Computed values

Formula	Method	Ideal work of separation (W$_{sep}$) [J/m^2]	Shortest interatomic distance across the interface [Å]	Interface dipole potential [eV]
hexagonal CuScO$_2$(11$\bar{2}$0) with a cubic AgCl(100) overlayer	r2SCAN+rVV10	1.05	2.31	0.669